First-principles data

HfSnO<sub>4</sub> in P2<sub>1</sub>/m, no. 11 by DFT (LDA) -> formation energy per atom -2.89 eV per atom
AlIn<sub>5</sub>PAs<sub>5</sub> in Pm, no. 6 by DFT-PBEsol -> formation energy per atom -0.23 eV per atom
HfTiZr2O8 in C222 by MACE-MPA-0 (machine-learned potential) -> formation energy per atom -3.47 eV per atom
calcite-type strontium carbonate in R-3c, no. 167 by DFT-PBEsol -> formation energy per atom -2.34 eV per atom [lab value: SrCO3 (strontianite, Pnma): formation enthalpy -1218 kJ/mol, or -2.525 eV/atom (298 K)]
Ga<sub>2</sub>YInAl<sub>2</sub>N<sub>6</sub> in Cm, no. 8 by optB88-vdW -> formation energy per atom -0.87 eV per atom
InGaN<sub>2</sub> in P3m1, no. 156 by DFT-PBEsol -> formation energy per atom -0.25 eV per atom
TaHfCo3Ga in P-6m2 by DFT-r2SCAN (remark: doubtful: it includes the strain energy of another functional's geometry) -> formation energy per atom -0.26 eV per atom
PtNiAl<sub>3</sub> in P3m1, no. 156 by WC (remark: doubtful: it includes the strain energy of another functional's geometry) -> formation energy per atom -0.79 eV per atom
Li2PNbS6 in R3 by DFT-PBE -> formation energy per atom -0.66 eV per atom
AlIn<sub>5</sub>Se<sub>6</sub>, freestanding sheet by PET-OMat-S+D3(BJ) (machine-learned potential) -> formation energy per atom -0.46 eV per atom
Pb2Mg4I11Br in Pm by PBEsol+D3(BJ) -> formation energy per atom -1.57 eV per atom
CdZn<sub>2</sub>O<sub>3</sub> in Cm, no. 8 by DFT-r2SCAN (remark: doubtful: it includes the strain energy of another functional's geometry) -> formation energy per atom -1.43 eV per atom
scandium aluminate in R32, no. 155 by DFT (LDA) -> formation energy per atom -3.64 eV per atom
BiSbSeTe<sub>2</sub> in C2/m, no. 12 by PBE+rVV10L (remark: doubtful: it includes the strain energy of another functional's geometry) -> formation energy per atom -0.24 eV per atom
orthorhombic gadolinium scandate by SevenNet-l3i5 (machine-learned potential) -> formation energy per atom -3.51 eV per atom
SnSi<sub>2</sub>Ge<sub>3</sub> in P3m1, no. 156 by DFT-PBEsol -> formation energy per atom 0.07 eV per atom